DFT results

Compound  Case  Method  Remark  Surface binding energy of the solute relative to an interstitial site in bulk Cu, negative for binding, at the most stable site on either fracture surface [eV]
carbon at the Σ9 (221)[1-10] symmetric tilt grain boundary in fcc copper  areal solute density 1/0.77 nm⁻²  DFT (r2SCAN)  not checked against measurements  -0.48